compound & symmetry & functional & bulk modulus [GPa] \\
\hline
Ti3Fe2Pd & P4/mmm & MACE-MPA-0 (machine-learned potential) & 146 \\
MgYLuNi$_{9}$ & No. 160 & DFT (PBEsol) & 157 \\
NaLi$_{5}$Te$_{2}$F$_{2}$ & No. 139 & DFT (PBEsol) & 40 \\
LiCdHgGaTe$_{4}$ & No. 82 & DFT (PBEsol) & 35 \\
La$_{4}$AsTe$_{3}$ & No. 166 & DFT (PBEsol) & 64 \\
Ni5Sn & Cmmm & DFT (PBEsol) & 202 \\
Ag$_{3}$SiTe$_{4}$ & No. 121 & DFT (PBEsol) & 52 \\
Hg$_{4}$Sn$_{2}$SiGeAs$_{8}$ & No. 38 & PET-MAD-S 1.6 (machine-learned potential) & 61 \\